First-principles data

| Formula | Symmetry | Method | Result |
|---|---|---|---|
| Sc$_{2}$CSb | P6$_{3}$/mmc, No. 194 | r2SCAN | modulus of rigidity (G) 63 GPa; Young modulus 158 GPa |
| CuYSb$_{2}$ | P4/nmm, No. 129 | r2SCAN+rVV10, from the optical spectrum | free-carrier plasma frequency ω$_{p}$ 5.02 eV |
| AgCu$_{7}$ | Pmmm, No. 47 | r2SCAN | λ⟨ω²⟩ 49.3 meV²; r2SCAN logarithmically averaged phonon energy ħω_log, with the spin-orbit coupling correction if any 16.6 meV |
| olivine-type Ca$_{2}$SiSe$_{4}$ | - | r2SCAN+rVV10 | volume per atom 27.9 Å^3/atom |